| Formula | Space group | System | Theory | Magnetic moment [μB per atom] |
|---|---|---|---|---|
| Fe₂Co₇Pt₃ intermetallic | Cm, #8 | constrained to the Fe₂Co₇Ni₃ lattice | DFT-r2SCAN | 1.6 |
| MgPt2Ni | P4/mmm | spins ferromagnetic | DFT-HSE06 | 0.4 |